First-principles data

Calculations on Mg4Se3 in No. 215 with r2SCANh yield a net spin moment of 0.00 μB per atom.